First-principles data

formula	space group	method	result
monoclinic Ca5PuTe6	C2/m	r²SCAN+rVV10	electrons per atom (filled shells, Pu 6d) 1.9; electrons per atom (filled shells, Pu 5f) 5.8; band centre from the Fermi level (filled shells, Pu 5f) -0.62 eV; electrons per atom (filled shells, Te 5s) 1.8; band centre from the Fermi level (filled shells, Te 5s) -12.07 eV; electrons per atom (filled shells, Te 5p) 5.2
monoclinic C17H16O4S2	C2/c	r²SCAN+rVV10	electrons per atom (filled shells, C 2p) 2.9; band centre from the valence band top (filled shells, C 2p) -4.45 eV; electrons per atom (filled shells, H 1s) 0.7; band centre from the valence band top (filled shells, H 1s) -5.65 eV; electrons per atom (filled shells, O 2p) 4.8; band centre from the valence band top (filled shells, O 2p) -3.47 eV
C16H14N2S3	P-1	r²SCAN+rVV10	electrons per atom (filled shells, C 2p) 2.8; band centre from the valence band top (filled shells, C 2p) -5.04 eV; electrons per atom (filled shells, H 1s) 0.7; band centre from the valence band top (filled shells, H 1s) -6.12 eV; electrons per atom (filled shells, N 2p) 3.6; band centre from the valence band top (filled shells, N 2p) -3.48 eV
cubic TaIrCuAl	F-43m	DFT-r2SCAN	electrons per atom (filled shells, Al 3p) 2.6; band centre from the valence band top (filled shells, Al 3p) -3.96 eV
cubic ordered Sr0.5Ca0.5In0.5Ga0.5	F-43m	DFT-r2SCAN	electrons per atom (filled shells, In 5s) 1.6; band centre from the Fermi level (filled shells, In 5s) -5.26 eV; electrons per atom (filled shells, In 5p) 2.7; band centre from the Fermi level (filled shells, In 5p) -1.32 eV; electrons per atom (filled shells, Ga 4s) 1.7; band centre from the Fermi level (filled shells, Ga 4s) -5.71 eV
ZrHTeBr	R3m	r²SCAN+rVV10	electrons per atom (filled shells, Zr 4d) 2.9; band centre from the valence band top (filled shells, Zr 4d) -3.08 eV; electrons per atom (filled shells, H 1s) 1.2; band centre from the valence band top (filled shells, H 1s) -4.94 eV; electrons per atom (filled shells, Te 5s) 1.8; band centre from the valence band top (filled shells, Te 5s) -10.46 eV
monoclinic Ra3Mg2Sb4	C2/m	r²SCAN+rVV10	electrons per atom (filled shells, Sb 5s) 1.8; band centre from the Fermi level (filled shells, Sb 5s) -8.70 eV; electrons per atom (filled shells, Sb 5p) 4.7; band centre from the Fermi level (filled shells, Sb 5p) -1.85 eV
monoclinic Sc3CSF	P21/m	DFT-r2SCAN	electrons per atom (filled shells, F 2p) 5.6; band centre from the Fermi level (filled shells, F 2p) -8.49 eV
tetragonal BaAgGa2Al	I-4m2	DFT-r2SCAN	electrons per atom (filled shells, Ga 4p) 2.6; band centre from the Fermi level (filled shells, Ga 4p) -2.36 eV; electrons per atom (filled shells, Al 3p) 2.3; band centre from the Fermi level (filled shells, Al 3p) -3.13 eV
hexagonal Sc6MnBi2	P-62m	DFT-r2SCAN	electrons per atom (filled shells, Bi 6p) 4.1; band centre from the Fermi level (filled shells, Bi 6p) -3.34 eV
tetragonal Mn2Fe4Ga2C	P4/mmm	DFT-r2SCAN	electrons per atom (filled shells, Mn 3d) 5.6; band centre from the Fermi level (filled shells, Mn 3d) -3.07 eV; electrons per atom (filled shells, Fe 3d) 6.7; band centre from the Fermi level (filled shells, Fe 3d) -2.84 eV; electrons per atom (filled shells, Ga 4s) 1.3; band centre from the Fermi level (filled shells, Ga 4s) -7.64 eV
orthorhombic Ba2PuO3N	Immm	DFT-r2SCAN	electrons per atom (filled shells, O 2p) 5.0; band centre from the valence band top (filled shells, O 2p) -2.84 eV; electrons per atom (filled shells, N 2p) 3.8; band centre from the valence band top (filled shells, N 2p) -2.31 eV
monoclinic ErYO2Te	P21/m	DFT-r2SCAN	electrons per atom (filled shells, Er 5d) 1.4; band centre from the valence band top (filled shells, Er 5d) -4.10 eV; electrons per atom (filled shells, Y 4d) 1.4; band centre from the valence band top (filled shells, Y 4d) -4.09 eV; electrons per atom (filled shells, O 2p) 4.9; band centre from the valence band top (filled shells, O 2p) -4.20 eV
tetragonal La2YRh4As3	P-4m2	DFT-r2SCAN	electrons per atom (filled shells, La 5d) 2.1; band centre from the Fermi level (filled shells, La 5d) -2.75 eV; electrons per atom (filled shells, La 4f) 0.2; band centre from the Fermi level (filled shells, La 4f) -1.93 eV; electrons per atom (filled shells, Y 4d) 2.1; band centre from the Fermi level (filled shells, Y 4d) -2.96 eV
1T-LiTiS2	P-3m1	DFT-r2SCAN	electrons per atom (filled shells, Ti 3d) 2.7; band centre from the Fermi level (filled shells, Ti 3d) -3.16 eV; electrons per atom (filled shells, S 3p) 4.9; band centre from the Fermi level (filled shells, S 3p) -4.17 eV
monoclinic AgSbS2	P21/m	r²SCAN+rVV10	electrons per atom (filled shells, Ag 4d) 9.8; band centre from the valence band top (filled shells, Ag 4d) -3.82 eV; electrons per atom (filled shells, Sb 5s) 1.8; band centre from the valence band top (filled shells, Sb 5s) -8.61 eV; electrons per atom (filled shells, Sb 5p) 2.4; electrons per atom (filled shells, S 3p) 4.7